Simulation summary

bare Ge(100), with buckled dimers (p(2×2)), surface Ge atom (bonded to 3 Ge, and to Si of the adsorbate; 0.4 Å below the adsorbate-free surface's top heavy atom) beside reacted trisilylamine (split into H8NSi3 (on Ge) and H (on Ge)), coverage 0.78 per nm²; r2SCAN on r2SCAN+rVV10 geometries (remark: other products may be lower); ground-state Bader charge of Ge: -0.13 e; final-state Bader charge of Ge, including the core-hole charge: -0.64 e
Si0.5Ge0.5(100), with OH on each dimer's Si and H on its Ge, on alternate sides of the row, surface Ge atom (bonded to H, 2 Ge and Si, and to Mo of the adsorbate; 1.7 Å below the adsorbate-free surface's top heavy atom) beside reacted MoO2Cl2 (split into Cl2MoO (on Ge and H) and O (on Ge and Si)), coverage 0.82 per nm²; r2SCAN on r2SCAN+rVV10 geometries (remark: one random arrangement of the alloy; other products may be lower); ground-state Bader charge of Ge: -0.04 e; final-state Bader charge of Ge, including the core-hole charge: -0.42 e
rutile GeO2, (F_O–Vac_O) defect complex, charge state +1; r2SCAN; ⟨q_Bader⟩ over 2 Ge atoms at 1.4 Å from the defect centre: 1.98 e; ⟨q_Bader⟩ over 3 O atoms at 2.4 Å from the defect centre: -1.27 e; QTAIM charge of a single Ge atom 3.2 Å away from the defect centre: 2.61 e; QTAIM charge of a single Ge atom 3.4 Å away from the defect centre: 2.48 e; ⟨q_Bader⟩ over 4 O atoms at 3.6 Å from the defect centre: -1.29 e; ⟨q_Bader⟩ over 4 O atoms at 3.7 Å from the defect centre: -1.28 e